Simulation summary

When monoclinic Mg2 P2 Se6 (space group C2/m, monoclinic) is calculated with r2SCAN+rVV10, the root-mean-square displacement of magnesium atoms along a at 298 K is 0.107 Å, the rms displacement u_rms of Mg along [010] at T = 298 K is 0.107 Å, the root mean square atomic displacement (Mg, ∥ c, 298 K) is 0.147 Å, the root-mean-square displacement of phosphorus atoms along a at 298 K is 0.087 Å, the rms displacement u_rms of P along [010] at T = 298 K is 0.088 Å and the root mean square atomic displacement (P, ∥ c, 298 K) is 0.108 Å.